First-principles data

## monoclinic HfO2, C–Ba defect pair (C_O–Ba_Hf), C1-symmetric defect at the 3-fold O site, q = +2
PBEsol at r2SCAN's lattice results
remark: the structure may be metastable in r2SCAN
mean C–O distance (defect C to 2 O neighbours): 1.317 Å